DFT results

Calculations on Ta₁₀Ge₃Si₃ [No. 42] (ε_[100] = +2%, uniaxial) with r²SCAN yield a maximum distance from Ta to its first-shell neighbors of 3.196 Å and a mean transverse normal strain of -0.537 %.
With PBEsol, we obtain for a two-dimensional structure of NbSnSe₂Te₂ (biaxially strained in plane by +4.8%) (remark: doubtful) a work function Φ of 5.2 eV.